LaNi in Cmcm, orthorhombic, +2% biaxial strain in the (001) plane, other dimensions held; HSE06; DOS within ~0.2 eV of E$_F$: 0.693 states/eV per atom; average Fermi velocity: 4.318 10⁵ m/s
Lu$_4$AuCu$_2$Ga in R$\bar{3}$m, rhombohedral; SOGGA; DOS within ~0.2 eV of E$_F$: 0.604 states/eV per atom
CV$_2$ in P$\bar{3}$m1, trigonal, +2.4% uniaxial strain along [0001], other dimensions held; LDA; DOS within ~0.2 eV of E$_F$: 0.580 states/eV per atom; average Fermi velocity: 1.991 10⁵ m/s
Nb2MoCu in P4/mmm; r2SCAN; DOS within ~0.2 eV of E$_F$: 0.800 states/eV per atom; average Fermi velocity: 3.513 10⁵ m/s; G$_{VRH}$: 66.17 GPa; VRH Young's modulus: 178.3 GPa; elastic stiffness c11: 308.7 GPa; elastic stiffness c12: 160.0 GPa
Hf$_2$PdSb$_3$ in P$\bar{4}$m2, tetragonal; TPSS; DOS within ~0.2 eV of E$_F$: 0.522 states/eV per atom
UCuAs$_2$ in P4/nmm, tetragonal; PBEsol+SOC; DOS within ~0.2 eV of E$_F$: 1.502 states/eV per atom; max. atomic spin moment m$_s$: 1.563 Bohr magnetons; maximum absolute site-resolved orbital moment m$_{orb}$: 2.080 Bohr magnetons
Ti$_3$Co$_2$Cu$_2$ in I4/mmm, tetragonal; WC (remark: doubtful: the run may have ended in a false, metastable or unconverged electronic or spin state); DOS within ~0.2 eV of E$_F$: 0.886 states/eV per atom; max. atomic spin moment m$_s$: 0.001 Bohr magnetons
rock-salt gallium phosphide; LDA+SOC; DOS within ~0.2 eV of E$_F$: 0.529 states/eV per atom; average Fermi velocity: 8.316 10⁵ m/s
Fe5Pt4Mn in P4/mmm; PBEsol+SOC; DOS within ~0.2 eV of E$_F$: 0.708 states/eV per atom; max. atomic spin moment m$_s$: 3.244 Bohr magnetons; maximum absolute site-resolved orbital moment m$_{orb}$: 0.064 Bohr magnetons
AgCu$_7$ in P$\bar{6}$m2, hexagonal, at 12 GPa; vdW-DF; DOS within ~0.2 eV of E$_F$: 0.287 states/eV per atom
ZrSeTe in P2$_1$/m, monoclinic, at 2 GPa; rev-vdW-DF2; DOS within ~0.2 eV of E$_F$: 0.253 states/eV per atom
CuInSn$_2$O$_6$ in R3, rhombohedral; SCAN+rVV10; DOS within ~0.2 eV of E$_F$: 0.736 states/eV per atom
Os$_6$BSi$_2$ in P$\bar{6}$2m, hexagonal; SOGGA; DOS within ~0.2 eV of E$_F$: 0.617 states/eV per atom
SmNiSi in I4$_1$md, tetragonal; HSE06; DOS within ~0.2 eV of E$_F$: 0.538 states/eV per atom; spin polarization ratio near the Fermi energy: 16.63 %; max. atomic spin moment m$_s$: 5.114 Bohr magnetons
AgIn2Bi in R3m; mTASK; DOS within ~0.2 eV of E$_F$: 0.305 states/eV per atom; average Fermi velocity: 11.62 10⁵ m/s
nickel monosilicide in Pmmn, orthorhombic, +3.6% shear strain between [010] and [100]; r2SCAN; DOS within ~0.2 eV of E$_F$: 0.263 states/eV per atom; average Fermi velocity: 6.054 10⁵ m/s; strain-induced change in total energy: 5.935 meV per atom; shearing stress: 4.604 GPa
NbW4Mo5 in P4/mmm; PBEsol (remark: doubtful); DOS within ~0.2 eV of E$_F$: 0.602 states/eV per atom
FeAg$_8$ in I4/mmm, tetragonal; PBEsol; DOS within ~0.2 eV of E$_F$: 0.710 states/eV per atom; spin polarization ratio near the Fermi energy: -64.76 %; max. atomic spin moment m$_s$: 2.971 Bohr magnetons
PtTi$_4$Al$_5$ in P4/m, tetragonal, +2.4% uniaxial strain along [001]; BLYP; DOS within ~0.2 eV of E$_F$: 0.608 states/eV per atom
FeCo$_4$Ga$_5$ in P4/mmm, tetragonal; PBEsol; DOS within ~0.2 eV of E$_F$: 0.591 states/eV per atom; max. atomic spin moment m$_s$: 0.005 Bohr magnetons; spin polarization ratio near the Fermi energy: -19.03 %
SrYMg$_4$Pt$_2$ in Amm2, orthorhombic, +2% uniaxial strain along [100], other dimensions held; r²SCAN+SOC; DOS within ~0.2 eV of E$_F$: 0.529 states/eV per atom
PtCu3Al in Imm2; vdW-DF-cx; DOS within ~0.2 eV of E$_F$: 0.312 states/eV per atom
NiAuAl$_4$ in P3m1, trigonal, on the lattice of NiCuAl4; SCAN (remark: doubtful); DOS within ~0.2 eV of E$_F$: 0.282 states/eV per atom
HfMo2Se2Te4 in P3m1, on the lattice of TiMo2Se2Te4; LDA; DOS within ~0.2 eV of E$_F$: 0.228 states/eV per atom